Computed values

We ran LAK on r²SCAN geometries on a Ga atom (bonded to 4 O; 2.58 Å from the defect) at interstitial H (charge +1; as a hydroxyl; nearest metals In at 2.3 Å, Ga at 2.4 Å, In at 2.5 Å, Ga at 2.6 Å and Ga at 2.9 Å) in am-InGaZnO4 (remark: such values missed their lab check; a learned potential made the glass) and found that its ⁷¹Ga quadrupole coupling constant (C_Q) is -22.0 MHz.